crystal, symmetry, functional, result
Y2ThN, #71, r2SCAN+rVV10, volume per atom 24.3 Å³ per atom
niobium tin carbide MAX phase, -, r2SCAN, elongation ratio of the Wulff shape 1.08; ECS flatness 1; relative area of the most exposed facet family in the Wulff construction 33 %; mean specific surface energy of the Wulff polyhedron 1.75 J m-2; energy of formation of a 5 nm nanocrystal -0.266 eV/atom; sphericity of the Wulff shape 0.95